ErMg₅Rh₆ [Cmmm] / Meep, on r²SCAN / extinction ratio of the wire grid at 193 nm: 13.0 dB / transmission of the wire grid at 193 nm: 24 %
krutaite (CuSe₂) / Meep, on r²SCAN / extinction ratio of the wire grid at 193 nm: 27.9 dB / transmission of the wire grid at 193 nm: 29 %
o-DyMnO₃ / Meep, on r²SCAN+U with the gap of HSE06 / extinction ratio of the wire grid at 193 nm: 19.3 dB / transmission of the wire grid at 193 nm: 34 %
Sc₂Zn₁₆Ge [R3m] / Meep, on r²SCAN / extinction ratio of the wire grid at 193 nm: 5.3 dB / transmission of the wire grid at 193 nm: 27 %
Al₆Ge₅ [R3̄c], gap: HSE06, wavelength: 193, period: 100, width: 30, height: 300 / Meep, on r²SCAN with the gap of HSE06 / extinction ratio of the wire grid at 193 nm: 22.0 dB / transmission of the wire grid at 193 nm: 22 %
CuFe₂V₃O₁₂ [P1̄], gap: HSE06, wavelength: 193, period: 100, width: 30, height: 150 / Meep, on r²SCAN+U with the gap of HSE06 / extinction ratio of the wire grid at 193 nm: 35.0 dB / transmission of the wire grid at 193 nm: 28 %
K4HgAs2 [R-3m] / Meep, on r²SCAN with the gap of HSE06 / extinction ratio of the wire grid at 193 nm: 11.5 dB / transmission of the wire grid at 193 nm: 23 %
LaC [I4/mmm] / Meep, on r²SCAN+rVV10 / extinction ratio of the wire grid at 193 nm: 28.9 dB / transmission of the wire grid at 193 nm: 28 %